orthorhombic MgZnO2 (Pmc2₁) doped with Hf at 3.12% of the Mg sites, i.e. 6.6×10²⁰ Hf per cm³, ordered alloy, periodic array of neutral dopants, at the undoped r2SCAN lattice, site symmetry m | r2SCAN meta-GGA (remark: not checked against measurements) | mean NN distance d_NN of Hf: 1.962 Å | shortest Hf nearest-neighbor distance: 1.959 Å | largest first-shell Hf–neighbor separation: 1.965 Å | off-centre displacement of hafnium: 0.09 Å | average first-nearest-neighbor (1NN) distance at the host site prior to substitution: 1.964 Å